First-principles data

1. tetragonal Cs2PbF2Cl4 [I4/mmm]: HSE06 ΔHf -1.8 eV/atom
2. rhombohedral titanium diboride (TiB2) [R-3m]: optB88-vdW (remark: doubtful: it includes the strain energy of another functional's geometry) ΔHf -0.7 eV/atom; vs experimental value: TiB2 (P6/mmm): formation enthalpy = -304.2 kJ/mol (298 K, nitrogen equilibrium measurements)
3. tetragonal intermetallic NbPt8 [I4/mmm]: r2SCAN ΔHf -0.4 eV/atom
4. NbWGaC [Pm]: LDA (remark: doubtful: it includes the strain energy of another functional's geometry) ΔHf -0.3 eV/atom
5. trigonal lead metatantalate (PbTa2O6) [P-31m]: PBEsol ΔHf -2.6 eV/atom
6. trigonal ScTiTaO6 (scandium titanium tantalum oxide) [P-31c]: r2SCAN ΔHf -3.4 eV/atom
7. cubic ZnRhTe (zinc rhodium telluride) [F-43m]: SOGGA ΔHf -0.3 eV/atom
8. Sn2SiSSe5 [P3m1]: LDA ΔHf -0.3 eV/atom
9. Ca2LuWO6 [C2/m]: r2SCAN ΔHf -3.1 eV/atom
10. rhombohedral Hg4Zn3Se2Te5 [R3m]: BEEF-vdW ΔHf -0.2 eV/atom
11. orthorhombic SrCaPb2Se4 (strontium calcium lead selenide) [Imma]: PBEsol ΔHf -1.3 eV/atom
12. tetragonal intermetallic Pt12Ag3Sn [P4/mmm]: TM (remark: doubtful: it includes the strain energy of another functional's geometry) ΔHf -0.1 eV/atom
13. V2CrN [P63/mmc]: PBEsol ΔHf -0.6 eV/atom
14. orthorhombic intermetallic BaSr2Hg4 [Immm]: LDA (remark: doubtful: it includes the strain energy of another functional's geometry) ΔHf -0.5 eV/atom
15. LaIrGa2 [Cmcm]: BEEF-vdW ΔHf -0.7 eV/atom
16. orthorhombic intermetallic CoPt5 [Cmmm]: LDA (remark: doubtful: it includes the strain energy of another functional's geometry) ΔHf 0.0 eV/atom
17. trigonal intermetallic CuPdAu7 [P-31m]: PET-OMat-S (machine-learned potential) ΔHf 0.0 eV/atom
18. tetragonal CsTl2TaSe4 (cesium thallium tantalum selenide) [I-42m]: HSE06 (remark: doubtful: it includes the strain energy of another functional's geometry) ΔHf -0.9 eV/atom
19. trigonal NaCaSbCl6 [P312]: LDA (remark: doubtful: it includes the strain energy of another functional's geometry) ΔHf -1.8 eV/atom
20. tetragonal Ga4PAsSb2 [I-42m]: PET-OMat-S (machine-learned potential) ΔHf -0.2 eV/atom
21. trigonal Ta3NbW2C3 (tantalum niobium tungsten carbide) [P3m1], 12% unlike-species pairs, P3m1 ordering: PBEsol ΔHf -0.5 eV/atom
22. MnGa2Al6 [P-62m], P-62m order with 67% unlike pairs: SCAN (remark: not the ground state; doubtful: it includes the strain energy of another functional's geometry) ΔHf 0.0 eV/atom
23. orthorhombic Sr2ZnPAs [Cmc21]: PBEsol+D3 (remark: doubtful: it includes the strain energy of another functional's geometry) ΔHf -1.0 eV/atom
24. tetragonal Ba2Al2P2O [I4/mmm]: r2SCAN ΔHf -1.3 eV/atom
25. Ru4O5 [Cmcm]: vdW-DF-cx (remark: doubtful: it includes the strain energy of another functional's geometry) ΔHf -0.6 eV/atom
26. orthorhombic FeInSi2 (iron indium silicide) [Cmcm]: SevenNet-0 (machine-learned potential) (remark: doubtful: it relaxed to a cell whose proportions differ from the given one's by over 8%) ΔHf -0.2 eV/atom
27. rhombohedral intermetallic Ru3Ir2Cu2 [R-3m]: MACE-MPA-0 (machine-learned potential) ΔHf 0.1 eV/atom
28. tetragonal intermetallic IrAgNi2Al4 [I4mm]: r2SCAN ΔHf -0.5 eV/atom
29. tetragonal intermetallic Nb2Pt [P4/nmm]: PBEsol ΔHf -0.4 eV/atom
30. tetragonal Cu3GaTe4 (copper gallium telluride) [I-42m]: PET-OMat-S (machine-learned potential) ΔHf -0.2 eV/atom
31. rhombohedral B2AsN [R3m]: r2SCAN+SOC ΔHf 0.0 eV/atom
32. orthorhombic intermetallic TaRuCoNi [Pmmm]: SOGGA ΔHf -0.3 eV/atom